Simulation summary

rhombohedral ErHCl (R-3m), isolated sheet, 1L nanosheet
functional: r2SCAN+D3(BJ)
remark: doubtful
work function: 4.02 eV

trigonal Ti2TaNbC2 (P3m1), neutral vacancy on the Nb sublattice (site 1 of 2), calculated in a cell of 48 atoms
functional: r2SCAN+SOC
density of electronic states g(E) within roughly 0.4 eV on either side of the Fermi level: 0.681 states/eV per atom

Cu4Al4S4Te3Se (Pm)
functional: r2SCAN
hole effective mass (harmonic mean over directions): 0.427 m₀
formation energy referenced to the Ama2 phases of CuAlSTe and CuAlSSe: -1.406 meV/atom

orthorhombic Y3Sn7 (Cmmm), neutral vacancy on the Sn sublattice (site 3 of 4), calculated in a cell of 30 atoms
functional: r2SCAN
density of electronic states g(E) within roughly 0.4 eV on either side of the Fermi level: 0.373 states/eV per atom

C14 TiCr2 (P63/mmc)
functional: vdW-DF2
remark: doubtful: it includes the strain energy of another functional's geometry
formation energy: -0.06 eV/atom

tetragonal ScFe4Si2 (P42/mnm), neutral vacancy on the Si sublattice, 28-atom supercell, referenced to the pure elements
functional: PBEsol
energy of formation: 3.55 eV

Zr2TiPdTe8, neutral Ti antisite on the Zr site (site 1 of 2) in a sheet, calculated in a cell of 36 atoms
functional: PBEsol
work function: 4.68 eV

trigonal Ga7AlN5As3 (P3m1), In at the Ga position (next to 1 N), 1 in every 14 substituted
functional: SOGGA
density of electronic states g(E) within roughly 0.4 eV on either side of the Fermi level: 0.102 states/eV per atom

rhombohedral CdB2GeO6 (R-3), In at the B position, 1 in every 8 substituted
functional: HSE06
remark: doubtful: it includes the strain energy of another functional's geometry
substitutional energy: 5.03 eV

tetragonal MnNiCu2 (I4/mmm)
functional: HSE06
density of electronic states g(E) within roughly 0.2 eV on either side of the Fermi level: 0.188 states/eV per atom
spin polarization around the Fermi energy: 6.30 %
largest local magnetic moment (spin contribution): 4.029 μB

scandium oxybromide, neutral vacancy on the Br sublattice in a sheet, calculated in a cell of 24 atoms
functional: HSE12
conduction band minimum below the vacuum level: 3.04 eV

tetragonal Co5Ga4Ge (P4/mmm), (101) surface, 11.1-Å-thick slab
functional: r2SCAN
remark: doubtful
surface energy per unit area: 1.84 J/m²

monoclinic Y2NiF8 (C2/m)
functional: SOGGA
net magnetization: 0.18 μ_B/atom

Be2SnGeP4 (I-4), (100) surface, 5.3 Å film
functional: r2SCAN
remark: doubtful: the cells may differ in a second way, such as a distortion that only some of them made, so their differences needn't come from the stated change
ionisation energy: 4.96 eV

trigonal Mg3Sc3CuGe2 (P31m)
functional: HSE06
density of electronic states g(E) within roughly 0.4 eV on either side of the Fermi level: 0.300 states/eV per atom

cubic TaRuCoGa (F-43m)
functional: SevenNet-0 (machine-learned potential)
V/N: 14.2 Å³ per atom

tetragonal FePd4 (I4/m)
functional: EAM (force field)
V/N: 14.1 Å³ per atom

triclinic Pd13Si2 (P-1)
functional: PBEsol
V/N: 14.3 Å³ per atom

monoclinic SrGeN2 (P21/c), (001) surface, 13.1-Å-thick slab
functional: r2SCAN
ionisation energy: 3.35 eV

orthorhombic Cd4ZnSe2Te3 (Imm2), (010) surface, 6.6-Å-thick slab
functional: HSE06
calculated energy band gap: 2.04 eV

orthorhombic YbNi2P2 (Fmmm)
functional: MACE-MPA-0 (machine-learned potential)
V/N: 14.0 Å³ per atom

triclinic TiNb4TaC6 (P1), neutral vacancy on the C sublattice (next to 4 Nb and 2 Ti), 36-atom supercell, referenced to the pure elements
functional: PBEsol
energy of formation: 0.25 eV

hexagonal Ti6Al2P (P-62m), neutral vacancy on the Ti sublattice (13-fold site), calculated in a cell of 54 atoms
functional: PBEsol
density of electronic states g(E) within roughly 0.4 eV on either side of the Fermi level: 1.000 states/eV per atom

cubic K2MnH6 (Fm-3m), (110) surface, 8.6-Å-thick slab
functional: MS0
net magnetization: 0.33 μ_B/atom